First-principles data

## amorphous indium zinc oxide with an atomic In:Zn ratio of 1:1, 90 O atoms, pristine structure from quench run 2
r2SCAN results
remark: not checked against measurements; a learned potential made the glass
O 1s XPS binding energy shift from the all-O average (initial-state approximation, mean of the 20 sites bonded to 1 In and 3 Zn): 0.02 eV

## (0001)-oriented GaN whose top Ga sites are 75% OH-covered and otherwise H$_{2}$O-covered, etch step *Ga + *OH + HF(g) → *Ga-F + H2O(g) (HF turning OH into H2O), cell area 1.05 nm²
ωB97M-V//r²SCAN+rVV10 results
remark: not checked against measurements; a higher saddle may lie on the way; the polar slab has an unscreened field; the saddle covers only a later part of the step; the surface is metastable, as it has a lower form
E$_{TS}$ − E$_{IS}$: 0.26 eV
transition-state energy relative to the separated reactants: -0.53 eV
max_(i<j) (E$_{j}$ − E$_{i}$) along the reaction path, including desorption: 0.55 eV

## the gas-phase dissociative ionization e⁻ + PtOF → PtF + O⁺ + 2 e⁻
CCSD(T)//ωB97X-D3(BJ) results
remark: not checked against measurements; a ground state's spin is unsure
thermodynamic threshold energy at 0 K: 17.85 eV

## gas-phase dissociative ionization e⁻ + Se(iPr) → Se + iPr⁺ + 2 e⁻
ωB97M-V//ωB97X-D3(BJ) results
remark: not checked against measurements
thermodynamic threshold energy at 0 K: 9.77 eV

## gaseous WOCl4(PMe3), name: tetrachlorooxo(trimethylphosphine)tungsten
ωB97M-V//ωB97X-D3(BJ) results
remark: not checked against measurements
first vertical ionization energy: 9.67 eV
IE_ad (cation made up of loosely associated fragments): 8.44 eV
vertical EA: 3.04 eV
adiabatic electron affinity EA_ad: 3.46 eV
E(neutral) − E(anion) at the anion's equilibrium geometry: 3.76 eV

## C14 ScOs$_{2}$, structure optimized with r2SCAN
LAK results
areal ballistic conductance for transport normal to the (0001) plane: 0.930 ×10¹⁵ S/m²
areal ballistic conductance for transport normal to the (10$\bar{1}$0) plane: 0.466 ×10¹⁵ S/m²
areal ballistic conductance for transport normal to the (11$\bar{2}$0) plane: 0.475 ×10¹⁵ S/m²
areal ballistic conductance for transport normal to the (10$\bar{1}$1) plane: 0.660 ×10¹⁵ S/m²

## a-HfSiO$_{4}$, one H2O molecule, saddle point at a single cell's diffusion bottleneck, whose center is 1.93 Å from the closest atom of the guest-free glass, closest contact d(H–O) = 1.71 Å
r²SCAN+rVV10 results
remark: a learned potential made the glass; for the intact gas, which may also react with the glass; the gas only turns or shifts at the saddle; the barrier is only a lower bound for its path
molecular Bader charge: 0.03 e
max. bond length (molecule): 0.996 angstrom
maximum atomic displacement of the glass: 0.63 angstrom
ΔE$_{strain}$ of the amorphous host: 1.00 eV

## 4H-silicon carbide, C vacancy, at a cubic (k) C lattice site, total spin moment 1 μB in the -1 charge state and 0 μB in the -2 charge state
r²SCAN + one-dimensional multiphonon theory with HSE06 coupling results
remark: one charge is never the lowest (negative U); this level is far from its measurements; depends on where the coupling is taken; such values missed their lab check badly, and real capture can be far faster
direct multiphonon-emission cross section for conduction-band electron capture at room temperature, q = -1: 9.2e-20 cm²

## AlH$_{3}$⁺ + C$_{2}$H$_{4}$ + 2e⁻ channel in electron ionization of gas-phase AlH$_{3}$(C$_{2}$H$_{4}$)
PBE0-D3(BJ)//ωB97X-D3(BJ) results
remark: not checked against measurements
thermodynamic threshold energy at 0 K: 10.72 eV

## a Si dangling bond (backed by two Si and one O) near the interface of ZrO2/SiO2 on Si(001), 0.5 Å into the Si from interface 4, the lower (001) face of Si against SiO2
TASK results
remark: one site in one model; shallow levels aren't counted
stable defect charge at E$_{F}$ − E$_{V}$ = 0, with E$_{V}$ that of Si: 0.00 e
thermodynamically stable charge state for E$_{F}$ at the Si CBM: -1 e

## amorphous In-Ga-Zn oxide (In:Ga:Zn = 3:1:1), Zn atom (neighbours O at 1.93, 1.96, 2.02 and 2.12 Å; nearest metal Zn at 3.10 Å; 2.3 Å from the defect) at an O vacancy (charge +2; the missing O was bonded to 2 In and 2 Zn; nearest metals In at 2.0 Å, Zn at 2.3 Å, Zn at 2.3 Å, In at 3.0 Å and Zn at 3.4 Å)
r²SCAN ΔSCF results
remark: not checked against measurements; a learned potential made the glass; includes a lasting rearrangement of the glass; without the cell's charged background, about 0.2 eV higher per unit of positive charge
Zn 2p XPS binding energy shift vs. the mean over Zn atoms in the defect-free film: 0.74 eV

## reaction CH3CH2CH2CH* → CH3CH2CH2C* + H* on Si-terminated ZrSi2(021) (axes c < a < b)
harmonic transition-state theory on optB88-vdW//rev-vdW-DF2 results
remark: the same calculation in rev-vdW-DF2 missed its lab check on barriers
base-10 logarithm of the forward reaction rate constant in s⁻¹ at 200 °C: 5.4
base-10 logarithm of the forward reaction rate constant in s⁻¹ at 300 °C: 6.7
base-10 logarithm of the forward reaction rate constant in s⁻¹ at 400 °C: 7.6
common logarithm of the rate constant of the back reaction in s⁻¹ per site, at 300 °C and unit coverages: 3.8